Within r²SCAN+rVV10, the reaction O-H* + ZnEt2 → O-ZnEt* + C2H6 (ZnEt2 = diethylzinc) at a full inhibitor layer of butanethiol (bound by BuSH + OH* → C4H9S* + H2O; 3.3 per nm²), less one molecule per cell, on amorphous HfO2 with 6.7×10¹⁴ OH/cm² (1.19 nm² supercell) (remark: one patch of a glass that a learned potential made) is found to have a reacting H-C distance at the transition state of 1.44 Å, a reacting Zn-O distance at the transition state of 2.54 Å, a reacting O-H distance at the transition state of 1.22 Å and a reacting Zn-C distance at the transition state of 2.15 Å.
The reaction [C5H7O2]* + Hf(MeCp)2Me2 → Me* + [C5H7O2]Hf(MeCp)2Me* (Hf(MeCp)2Me2 = dimethylbis(methylcyclopentadienyl)hafnium) at a full inhibitor layer of acetylacetone (enol) (bound by Hacac → C5H7O2* + ½ H2; 2.7 per nm²) on clean tungsten (110) surface (1.48 nm² supercell) was studied in r²SCAN+rVV10 (remark: not checked against measurements; a higher saddle may lie on the way; an unconfirmed saddle), where its transition-state energy (relative to the separated reactants) equals 1.97 eV and its activation barrier (from the adsorbed state) equals 2.67 eV.
The reaction Ru(EtCp)2 → C14H17Ru* + H* (by C-H scission; Ru(EtCp)2 = bis(ethylcyclopentadienyl)ruthenium) at a full inhibitor layer of (dimethylamino)trimethylsilane (bound by SiMe3(NMe2) → SiC5H14N* + ½ H2; 2.0 per nm²) on clean copper (100) surface (at a gas pressure of 10 Pa, in a 1.01 nm² simulation cell) was studied in transition-state theory on rev-vdW-DF2//r²SCAN+rVV10 (remark: not checked against measurements; with estimated vibrations), where its log10 of the reverse rate constant in s⁻¹ (250 °C) equals 8.6 and its log10 of the reaction probability per collision (250 °C) equals -17.6.
The reaction Co(CO)2(C5H4)* + H2 → Co(CO)(C5H4)(H2)* + CO (with the co-reactant's H-H bond parted) on Cu2O(100) with 5.6 bridging OH per nm² (a model of copper's native oxide), carrying the product of CoCp(CO)2 → C7H4CoO2* + H* (by C-H scission) (at a gas pressure of 10 Pa, in a 1.43 nm² simulation cell) was studied in transition-state theory on rev-vdW-DF2//r²SCAN+rVV10 (remark: not checked against measurements; the precursor's own reaction is doubtful; with estimated vibrations), where its Arrhenius activation energy of desorption of the gaseous product (250 °C) equals 0.13 eV and its log10 of the rate constant of desorption of the gaseous product in s⁻¹ (250 °C) equals 13.0.
The reaction Mo(PhEt)(PhEt·H)* + H2 → MoH(PhEt)(PhEt·H)* + H* (with that H on an atom that held the fragment) on methylated amorphous SiO2 (a model of SiOCH), with 2.8 Si-CH3 and 1.4 OH per nm², carrying the product of O-H* + Mo(PhEt)2 → O-Mo(PhEt)(PhEt·H)* (at a gas pressure of 10 Pa, in a 1.45 nm² simulation cell) was studied in transition-state theory on r²SCAN+rVV10 (remark: not checked against measurements; a lower path may exist; one patch of a glass that a learned potential made; the precursor's own reaction is doubtful; the slab may have a lower form; with estimated vibrations), where its log10 of the prefactor of the reaction from the adsorbed state in s⁻¹ (250 °C) equals 10.3 and its log10 of the rate constant of the reaction from the adsorbed state in s⁻¹ (250 °C) equals 0.0.
The reaction C2H5S* → C2H5* + S* at a full inhibitor layer of diethyl disulfide (bound by Et2S2 → 2 C2H5S*; 2.8 per nm²) on clean TiN(100) (1.78 nm² supercell) was studied in transition-state theory on r²SCAN+rVV10 (remark: this method missed its lab check on layers' densities and losses; a lower path may exist; the loss may only thin the layer; the product can fall back, so it assumes a further step that takes 1 s; the products may lie far above their lowest places; with estimated vibrations), where its log10 of the net rate per site in s⁻¹, ignoring competing reactions (150 °C) equals -14.4, its log10 of the net rate per site in s⁻¹, ignoring competing reactions (250 °C) equals -11.7, its log10 of the net rate per site in s⁻¹, ignoring competing reactions (350 °C) equals -9.8 and its log10 of the net rate per site in s⁻¹, ignoring competing reactions (450 °C) equals -8.5.
The reaction Ru(dmpd)* + H2 → RuH* + Hdmpd on a-Ta2O5 (4.7 OH nm⁻²) bearing O-Ru(dmpd)* from O-H* + Ru(dmpd)2 → O-Ru(dmpd)* + Hdmpd (1.27 nm² supercell) was studied in r²SCAN+rVV10 (remark: not checked against measurements; one patch of a glass that a learned potential made; the precursor's own reaction is doubtful; the reference surface relaxed to a lower form; the saddle covers only part of the step; the slab has a lower form), where its activation barrier (from the adsorbed state) equals 0.23 eV and its transition-state energy (relative to the separated reactants) equals -0.21 eV.
The reaction [C4H12NSi]* + Ru(tmm)(CO)3 → [C4H12NSi]Ru(tmm)(CO)2* + CO (Ru(tmm)(CO)3 = tricarbonyl(trimethylenemethane)ruthenium) at a full inhibitor layer of bis(dimethylamino)dimethylsilane (bound by SiMe2(NMe2)2 + H* → SiC4H12N* + C2H7N; 2.0 per nm²) on a-MoO3 with 4.1 OH/nm² (Mo native oxide model) (at a gas pressure of 10 Pa, in a 1.46 nm² simulation cell) was studied in transition-state theory on r²SCAN+rVV10 (remark: not checked against measurements; an unconfirmed saddle; one patch of a glass that a learned potential made; with estimated vibrations), where its log10 of the net rate per site in s⁻¹, ignoring competing reactions (150 °C) equals -15.9, its log10 of the net rate per site in s⁻¹, ignoring competing reactions (250 °C) equals -12.9 and its log10 of the net rate per site in s⁻¹, ignoring competing reactions (350 °C) equals -10.9.
Within transition-state theory on rev-vdW-DF2//r²SCAN+rVV10, the reaction MoF6 → MoF4* + F* + F* at a full inhibitor layer of butylphosphonic acid (bound by BuPO3H2 → PC4H10O3* + ½ H2; 5.9 per nm²), less one molecule per cell, on bare Mo(110) (1.54 nm² cell, gas at 10 Pa) (remark: not checked against measurements; each molecule is taken to wait as the bound ion; from a constrained structure, not a true saddle; its electronic state is in doubt; other bonds change too; the adsorbed precursor is ionized, so this holds only at about one per cell; the final products' energy is unknown; the reference layer relaxed to a lower form; the top may be a constrained point on the way into the layer; with estimated vibrations) is found to have a log10 of the net rate per site in s⁻¹, ignoring competing reactions (250 °C) of -18.9, a log10 of the net rate per site in s⁻¹, ignoring competing reactions (400 °C) of -11.9 and a log10 of the net rate per site in s⁻¹, ignoring competing reactions (550 °C) of -8.8.
Within transition-state theory on ωB97M-V//r²SCAN+rVV10, the reaction Ru(dmbd)(CO)3 → Ru(dmbd)(CO)2* + CO (Ru(dmbd)(CO)3 = tricarbonyl(2,3-dimethylbutadiene)ruthenium) on NH2- and H-passivated Si(100)-(2×1) with one of each on every dimer and the NH2 groups lined up on a single side of the row (at a gas pressure of 10 Pa, in a 1.18 nm² simulation cell) (remark: r2SCAN+rVV10 missed its lab check on sticking probabilities) is found to have a Arrhenius activation energy of the reaction from the adsorbed state (250 °C) of 1.58 eV, a log10 of the rate constant of the reaction from the adsorbed state in s⁻¹ (250 °C) of -2.1, a log10 of the reverse rate constant in s⁻¹ (250 °C) of 6.6 and a log10 of the reaction probability per collision (250 °C) of -14.6.
Tetrakis(dimethylamido)zirconium adsorbed on a full inhibitor layer of acetylacetone (enol) (bound by Hacac + OH* → C5H7O2* + H2O; 3.0 per nm²), less one molecule per cell, on hydroxylated monoclinic ZrO2(-111), with 4.5 bridging OH per nm² (1.33 nm² cell) was studied in r²SCAN+rVV10 (remark: the reference layer relaxed to a lower form), where its shortest distance from the molecule's N to the surface's H equals 1.67 Å, its shortest distance from the molecule's Zr to an inhibitor's O equals 2.57 Å, its height of the precursor's Zr above the undisturbed layer's top heavy atom equals -0.1 Å and its net Bader charge of the adsorbed molecule equals 0.10 e.
(1,3-cyclohexadiene)(p-cymene)ruthenium adsorbed on clean platinum (111) surface (1.07 nm² supercell) was studied in r²SCAN+rVV10 (remark: crowded by its periodic images; its electronic state is in doubt; the adsorbed molecule has a nearly broken bond), where its molecular adsorption energy (negative if bound) equals -3.45 eV.
Within transition-state theory on optB88-vdW//r²SCAN+rVV10, the reaction O-H* + Hf(NMe2)4 → O-Hf(NMe2)3* + HNMe2 (Hf(NMe2)4 = tetrakis(dimethylamido)hafnium) at a full inhibitor layer of (dimethylamino)trimethylsilane (bound by SiMe3(NMe2) + H* → SiC3H9* + C2H7N; 3.3 per nm²), less one molecule per cell, on Si-OH/Ge-H-terminated Si0.5Ge0.5(100), every dimer having OH on its Si and H on its Ge, on alternate sides of the row (at a gas pressure of 10 Pa, in a 1.22 nm² simulation cell) (remark: not checked against measurements; from a constrained structure, not a true saddle; one random arrangement of the alloy; with estimated vibrations) is found to have a Arrhenius activation energy of the reaction from the adsorbed state (250 °C) of 0.24 eV, a log10 of the rate constant of the reaction from the adsorbed state in s⁻¹ (250 °C) of 6.4, a log10 of the reverse rate constant in s⁻¹ (250 °C) of 6.9 and a log10 of the reaction probability per collision (250 °C) of -3.6.
Within transition-state theory on optB88-vdW//r²SCAN+rVV10, tetrakis(dimethylamido)hafnium adsorbed on a full inhibitor layer of octylphosphonic acid (bound by OctPO3H2 → PC8H18O3* + ½ H2; 5.7 per nm²), less one molecule per cell, on bare Ru(0001) (1.57 nm² cell) (remark: not checked against measurements; the reference layer relaxed to a lower form; with estimated vibrations) is found to have a log10 of the rate constant of molecular desorption in s⁻¹ (150 °C) of 8.4, a log10 of the rate constant of molecular desorption in s⁻¹ (250 °C) of 10.4 and a log10 of the rate constant of molecular desorption in s⁻¹ (350 °C) of 11.8.
Within r²SCAN+rVV10, the reaction MoO2Cl2 → MoO2Cl* + Cl* at a full inhibitor layer of (dimethylamino)trimethylsilane (bound by SiMe3(NMe2) → SiC5H14N* + ½ H2; 2.0 per nm²), less one molecule per cell, on bare tetragonal W2N(001), of the β-Mo2N type (1.46 nm² cell) (remark: not checked against measurements; its electronic state is in doubt; the slab has a lower form) is found to have a transition-state energy (relative to the separated reactants) of -5.15 eV, an activation barrier (from the adsorbed state) of 0.92 eV, a shift of the transition-state energy by the inhibitor (inhibited less uninhibited surface, each at its best site) of 1.35 eV and a reaction energy (from the separated reactants to the adsorbed products) of -6.22 eV.
Within rev-vdW-DF2//r²SCAN+rVV10, the reaction Ru(EtCp)2 → Ru(EtCp)* + EtCp* (opening one of the surface's Si-N bonds; Ru(EtCp)2 = bis(ethylcyclopentadienyl)ruthenium) on amorphous Si3N4 with 4.3 F and 4.3 NH per nm² (1.16 nm² cell) (remark: r2SCAN+rVV10 missed its lab check on barriers; its edge-sharing tetrahedra may be unusually reactive; one patch of a glass that a learned potential made; the slab has a lower form) is found to have a transition-state energy (relative to the separated reactants) of 2.12 eV.
The reaction [C8H17O3P]H* + MoO2Cl2 → [C8H17O3P]MoO2Cl* + HCl at a full inhibitor layer of octylphosphonic acid (bound by OctPO3H2 → OctPO3H2*; 4.5 per nm²), less one molecule per cell, on amorphous Al2O3 with 7.2×10¹⁴ OH/cm² (1.11 nm² supercell) was studied in ωB97M-V//r²SCAN+rVV10 (remark: not checked against measurements; a chelated product may be lower; one patch of a glass that a learned potential made; the reference layer relaxed to a lower form; the slab has a lower form), where its reaction energy (from the separated reactants to the separated products) equals -0.03 eV.
Within transition-state theory on optB88-vdW//r²SCAN+rVV10, the reaction MoCl5 → MoCl4* + Cl* at a full inhibitor layer of (dimethylamino)trimethylsilane (bound by SiMe3(NMe2) → SiC5H14N* + ½ H2; 1.9 per nm²), less one molecule per cell, on clean iridium (111) surface (at a gas pressure of 10 Pa, in a 1.59 nm² simulation cell) (remark: not checked against measurements; the product can fall back, so it assumes a further step that takes 1 s; with estimated vibrations) is found to have a log10 of the net rate per site in s⁻¹, ignoring competing reactions (250 °C) of 0.8, a log10 of the net rate per site in s⁻¹, ignoring competing reactions (400 °C) of 0.8 and a log10 of the net rate per site in s⁻¹, ignoring competing reactions (550 °C) of 0.8.
The reaction O-[C4H12NSi]* + Ru(EtCp)2 → O-Ru(EtCp)* + [C4H12NSi]EtCp (Ru(EtCp)2 = bis(ethylcyclopentadienyl)ruthenium) at a full inhibitor layer of bis(dimethylamino)dimethylsilane (bound by SiMe2(NMe2)2 + H* → SiC4H12N* + C2H7N; 1.9 per nm²) on disordered RuO2 layer on Ru(0001), with 3.8 OH per nm² (a model of ruthenium's native oxide) (1.57 nm² cell, gas at 10 Pa) was studied in transition-state theory on r²SCAN+rVV10 (remark: not checked against measurements; from a constrained structure, not a true saddle; one patch of a glass that a learned potential made; with estimated vibrations), where its log10 of the prefactor of the reaction from the adsorbed state in s⁻¹ (250 °C) equals 13.5 and its log10 of the rate constant of the reaction from the adsorbed state in s⁻¹ (250 °C) equals -36.8.
HfCl4 adsorbed on a full inhibitor layer of butylphosphonic acid (bound by BuPO3H2 → PC4H10O3* + H*; 2.8 per nm²), less one molecule per cell, on wurtzite CoO(0001) with 5.7 bridging OH per nm² (a model of cobalt's native oxide) (1.40 nm² cell) was studied in r²SCAN+rVV10 (remark: not checked against measurements; includes a rearrangement of the surface), where its molecular adsorption energy (negative if bound) equals -3.08 eV.
Within optB88-vdW//r²SCAN+rVV10, the reaction Ru(EtCp)2 → Ru(EtCp)* + EtCp* (Ru(EtCp)2 = bis(ethylcyclopentadienyl)ruthenium) on bare Rh(111) (0.99 nm² cell) (remark: not checked against measurements; its electronic state is in doubt; r2SCAN+rVV10's magnetism here may be an artefact) is found to have a reaction energy (from the separated reactants to the adsorbed products, with the surface annealed) of -3.01 eV.
Within transition-state theory on ωB97M-V//r²SCAN+rVV10, H2 adsorbed on AlN(0001), with NH2 on three in four of the top Al atoms and NH3 on the rest, carrying the product of Mo(cht)(CO)3 → Mo(cht)(CO)2* + CO (at a gas pressure of 10 Pa, in a 1.00 nm² simulation cell) (remark: not checked against measurements; the polar slab has an unscreened field) is found to have a log10 of the equilibrium fractional coverage by the intact molecule, ignoring reactions (250 °C) of -7.1.
The reaction Hf(NMe2)4 → C8H23HfN4* + H* (by C-H scission; Hf(NMe2)4 = tetrakis(dimethylamido)hafnium) at a full inhibitor layer of ethanol (bound by EtOH → C2H5O* + H*; 5.1 per nm²), less one molecule per cell, on bare C54-TiSi2(001) (1.57 nm² cell, gas at 10 Pa) was studied in transition-state theory on rev-vdW-DF2//r²SCAN+rVV10 (remark: not checked against measurements; a lower path may exist; a product has no bond to the surface, and might desorb; assumes that the H is carried off; the inhibitors move aside, over an unknown barrier; the slab has a lower form; with estimated vibrations), where its log10 of the net rate per site in s⁻¹, ignoring competing reactions (150 °C) equals -20.2, its log10 of the net rate per site in s⁻¹, ignoring competing reactions (250 °C) equals -17.7 and its log10 of the net rate per site in s⁻¹, ignoring competing reactions (350 °C) equals -16.0.
Within transition-state theory on r²SCAN+rVV10, the reaction [C4H9S]* + MoO2Cl2 → Cl* + [C4H9S]MoO2Cl at a full inhibitor layer of butanethiol (bound by BuSH + OH* → C4H9S* + H2O; 5.8 per nm²), less one molecule per cell, on hydroxylated hexagonal La2O3(0001), with 10.0 OH per nm² (1.20 nm² cell, gas at 10 Pa) (remark: not checked against measurements; from a constrained structure, not a true saddle; other bonds change too; the products lie above the transition state; the slab has a lower form; the surface has many forms, and lower ones may exist; with estimated vibrations) is found to have a log10 of the net rate per site in s⁻¹, ignoring competing reactions (250 °C) of 2.2, a log10 of the net rate per site in s⁻¹, ignoring competing reactions (400 °C) of 1.4 and a log10 of the net rate per site in s⁻¹, ignoring competing reactions (550 °C) of 1.0.